{"formula": "Xe", "sg": "Im-3m, No. 229", "xc": "SCAN+rVV10", "V/N [Å³/atom]": 58.3}
{"formula": "Sn2Zn5S7", "sg": "R3m, No. 160", "xc": "PBEsol", "V/N [Å³/atom]": 21.8}
{"formula": "HgInSb", "sg": "C2/m", "xc": "PBEsol", "V/N [Å³/atom]": 25.8}
{"formula": "HfZrAg8", "sg": "C2/m, No. 12", "xc": "PET-MAD-S 1.6 (machine-learned potential)", "V/N [Å³/atom]": 18.1}